DFT results

β-Si3N4(0001) with 6.0 NH2 and 6.0 NH per nm², surface N atom (bonded to Si, and to Mo of the adsorbate; accepting an H bond from N; level with the adsorbate-free surface's top heavy atom) beside the adsorbed product of the step N-MoCl4* + N2H4 → N-MoCl3(NHNH2)* + HCl (earlier: MoCl5 binds at N-H and loses Cl as HCl), coverage 0.67 per nm² / r2SCAN ΔSCF on r2SCAN+rVV10 geometries (remark: its lab check passed, but had no case like this; the product may have lower forms) / N 1s BE (vs. E_vac of the adsorbate-free surface, one-point calibration to experiment): 400.53 eV / N 1s binding energy shift relative to the substrate peak: 0.11 eV / N 1s CLS in the initial-state approximation, relative to the substrate peak: 0.72 eV / N 1s core-level shift from the substrate line (final-state part only): -0.61 eV
α-cristobalite SiO₂(101) surface with 4.9 single silanol groups per nm², N atom (in C16H41HfN4; bonded to H, 2 C and Hf; donating an H bond to O) of reacted Hf(NEt2)4 (turned into C16H41HfN4 (with H from the slab, on O)), surface coverage 0.61 nm⁻² / PBEsol ΔSCF on r2SCAN+rVV10 geometries (remark: its lab check passed, but had no case like this; other products may be lower) / N 1s BE (vs. E_vac of the adsorbate-free surface, one-point calibration to experiment): 404.79 eV
OH-terminated m-HfO₂(1̄11) (terminal OH: 2.3 nm⁻², bridging OH: 2.3 nm⁻²), N atom (in C9H17HfN2O3; bonded to 2 C and Hf, and to Hf of the surface; one of 2 alike) of the adsorbed product of the step O-Hf(C5H5)(NMe2)2* + O3 → O-Hf(NMe2)2(C5H5O3)* (earlier: HfCp(NMe2)3 binds at O-H and loses NMe2 as HNMe2), surface coverage 0.76 nm⁻² / HSE06 ΔSCF on r2SCAN+rVV10 geometries (remark: its lab check passed, but had no case like this; the product may have lower forms) / N 1s BE (vs. E_vac of the adsorbate-free surface, one-point calibration to experiment): 403.16 eV
p(2×2) asymmetric-dimer reconstruction of clean Si(100), N atom (in C2H6N; bonded to 2 C, and to Si of the surface) of the adsorbed product of the step SiMe3(NMe2) → SiMe3* + NMe2*, surface coverage 0.85 nm⁻² / r2SCAN ΔSCF on r2SCAN+rVV10 geometries (remark: its lab check passed, but had no case like this; the product may have lower forms) / N 1s BE (vs. E_vac of the adsorbate-free surface, one-point calibration to experiment): 403.09 eV
clean AlN(101̄0) slab, surface N atom (bonded to 4 Al; 0.1 Å below the adsorbate-free surface's top heavy atom) beside reacted SF6 (split into F3S (on N) and 3 × F (on Al)), surface coverage 1.08 nm⁻² / r2SCAN ΔSCF on r2SCAN+rVV10 geometries (remark: its lab check passed, but had no case like this; other products may be lower) / N 1s BE (vs. E_vac of the adsorbate-free surface, one-point calibration to experiment): 400.90 eV / N 1s binding energy shift relative to the substrate peak: -0.21 eV / N 1s CLS in the initial-state approximation, relative to the substrate peak: -0.50 eV / N 1s core-level shift from the substrate line (final-state part only): 0.29 eV
bare TiN(111), ending in Ti / PBEsol ΔSCF on r2SCAN+rVV10 geometries (remark: its lab check passed, but had no case like this) / BE(N 1s, bulk interior) rel. to EF, calibrated to one expt. line: 397.43 eV
bare CoSi₂(111) slab whose topmost trilayer is Si–Co–Si, N atom (in C8H21N2Si; bonded to H, C and Si) of reacted SiH2(NHtBu)2 (split into C8H21N2Si (on Co and Si) and H (on Co and Si)), surface coverage 0.91 nm⁻² / r2SCAN ΔSCF on r2SCAN+rVV10 geometries (remark: its lab check passed, but had no case like this; other products may be lower) / N 1s core-level binding energy (CLBE, Fermi-level reference, aligned to one measured peak): 397.78 eV
bare Ir(111), N atom (in C6H18N3Si; bonded to 2 C and Si, and to Ir of the surface; one of 2 alike) of reacted SiH(NMe2)3 (split into C6H18N3Si (on Ir) and H (on Ir)), coverage 0.98 per nm² / RPBE ΔSCF on r2SCAN+rVV10 geometries (remark: its lab check passed, but had no case like this; other products may be lower) / N 1s core-level binding energy (CLBE, Fermi-level reference, aligned to one measured peak): 399.15 eV
m-HfO₂(010) with TiN(001) top and bottom electrodes, added N atom (bonded to 1 Ti at 2.09 Å and 4 Hf at 2.18 to 2.38 Å; 2.1 Å into the monoclinic HfO2(010) from the electrode's outer plane) at interstitial N (2.1 Å into the monoclinic HfO2(010) from the electrode's outer plane) in a stack / PBEsol ΔSCF on r2SCAN geometries (remark: atoms' shifts narrowly missed their lab check; one small model of the interface; the stack has a lower, rebuilt form; includes a wider rearrangement of the stack; atoms move off their sites) / N 1s core-electron binding energy (CEBE) from the Fermi level, with one-line calibration to experiment: 396.80 eV / N 1s core-level shift relative to the mean binding energy inside the defect-free electrode: -0.46 eV / initial-state term of the N 1s XPS chemical shift, measured from the mean peak position within the electrode of the model without the defect: -0.79 eV / final-state contribution to the N 1s core-level shift relative to the mean line inside the electrode without the defect: 0.33 eV
α-Al₂O₃ (0001) (hydroxylated, bridging OH: 15.3 nm⁻²), N atom (in C4H12NSi; bonded to 2 C and Si; accepting an H bond from O) of the adsorbed product of the step O-H* + SiMe2(NMe2)2 → O-SiMe2(NMe2)* + HNMe2, surface coverage 0.73 nm⁻² / PBEsol ΔSCF on r2SCAN+rVV10 geometries (remark: its lab check passed, but had no case like this; the product may have lower forms) / N 1s BE (vs. E_vac of the adsorbate-free surface, one-point calibration to experiment): 403.10 eV
4H-SiC(112̄0) surface covered with nitrided SiO₂, N atom (bonded to 3 Si at 1.73 to 1.88 Å; 1.9 Å from the defect's centre; 0.9 Å into the 4H-SiC from the interface) at a Si dangling bond (backed by two C and one N) (charge -1; 0.4 Å into the 4H-SiC from the interface) in a stack / HSE06 ΔSCF (remark: atoms' shifts narrowly missed their lab check; one small model of the interface) / XPS binding energy of N 1s with respect to the valence band edge of 4H-SiC, calibrated to a single experimental line: 394.83 eV
bare (010) surface of NiSi (space group Pnma, b < a and b < c), N atom (bonded to 2 Si and 2 Ni of the surface) of reacted NF3 (split into N (on Ni and Si) and 3 × F (on Si)), surface coverage 0.89 nm⁻² / RPBE ΔSCF on r2SCAN+rVV10 geometries (remark: its lab check passed, but had no case like this; the thin slab distorts; the surface is metastable, as it has a lower form; other products may be lower) / N 1s core-level binding energy (CLBE, Fermi-level reference, aligned to one measured peak): 396.86 eV